Simulation summary

With r²SCAN, we obtain for trigonal Na1 O6 Os1 Ra2 (P-3m1) a first-step weight loss due to O₂ release of 7.4 %.

With r²SCAN, we obtain for Rb5TlO4 (P-1) a first-step weight loss due to O₂ release of 2.3 %.